According to HSE06 hybrid DFT, AgLa3SiS7 in No. 173 has a computed minimum direct band gap of 2.93 eV and a computed fundamental gap including spin–orbit effects of 2.77 eV.
At the r2SCAN meta-GGA level, NaScS2 in R-3m shows a mass per unit volume of 2.74 g cm⁻³, an energy above the lowest-energy combination of other phases of -169 meV/atom and a cohesive energy per atom of 4.77 eV atom⁻¹.
According to r2SCAN+rVV10, ZrTiAl intermetallic in No. 194 has a cell volume per atom of 18.4 A^3/atom.
At the r2SCAN+rVV10 level, the helium interstitial (He(i)) in ordered Mg0.2Zn0.8Te in No. 156 shows a binding energy of a single interstitial He atom of -0.32 eV, a V(host + one He atom) − V(host) of 3.3 Å³ and a change in the cell's net magnetic moment due to a single helium interstitial of 0.00 μB.
At the r2SCAN meta-GGA level, GaKGeS4 in No. 4 shows a computed band gap Eg of 2.99 eV.
At the an optimally tuned hybrid (PBE-based) level, chalcopyrite GaAgSe2 in No. 122 shows a tuned short-range Hartree–Fock exchange fraction of 30.7 % and a spread of the Wannier function used for tuning of 2.44 Å².
According to r2SCAN meta-GGA, Ga3O3N in R-3m has a computed band gap Eg of 2.40 eV.
According to r2SCAN meta-GGA, Bi2SbTe3 in P-3m1 has a net spin moment of 0.00 μB per atom.